Calculated properties

Task: estimate the PET-MAD-S 1.6+D3(BJ) (machine-learned potential) result for C18H12Br4 [P-1].
Answer: ΔHf 0.00 eV per atom

Q: What does SevenNet-0 (machine-learned potential) give for MnCu4Te4 [I-42m]?
A: The ΔHf is -0.11 eV per atom.

Q: What does r2SCAN+rVV10 give for Sn3Ta2S2Se8 [P3m1]?
A: The ΔHf is -0.62 eV per atom.

Q: What does SG4 give for W2Hf2C3 [C2/m] (remark: doubtful: it includes the strain energy of another functional's geometry)?
A: The ΔHf is -0.61 eV per atom.

Task: estimate the HSE result for SnNiLa2 [Pnma].
Answer: ΔHf -0.70 eV per atom

Q: What does BEEF-vdW give for Ga4Cu4SeSTe6 [Pm] (remark: doubtful: it includes the strain energy of another functional's geometry)?
A: The ΔHf is -0.08 eV per atom.

Q: What does rev-vdW-DF2 give for PSb2Te4 [R-3m]?
A: The ΔHf is 0.04 eV per atom.

Task: estimate the WC result for NbAlHfN3 [P3m1] (remark: doubtful: it includes the strain energy of another functional's geometry).
Answer: ΔHf -1.61 eV per atom